First-principles data

When Ge on Al's site next to interstitial N in wurtzite AlN (P63mc) (charge +1, spin 1/2, about Cs symmetry, nucleus: Al with 4 N at 1.84 to 1.88 Å, 2.54 Å from the atom with the most spin, mean of 2 alike) is calculated with PBEsol on HSE06 geometries, the quadrupole coupling constant C$_{Q}$(²⁷Al) is 10.0 MHz and the atomic spin population (Voronoi partitioning) is 0.027 electrons.